[r2SCAN+rVV10] (110) surface of polar orthorhombic (Pmn21) HfO2, with water at a chemical potential of -1.0 eV from a free molecule's energy at 0 K, lowest termination found (remark: this method missed its lab check): surface energy = 1.02 J/m²
[r2SCAN+rVV10] (110) surface of Pca2_1 ZrO2, polar axis c, with water at a chemical potential of -1.0 eV from a free molecule's energy at 0 K, lowest termination found (remark: this method missed its lab check): surface energy = 0.97 J/m²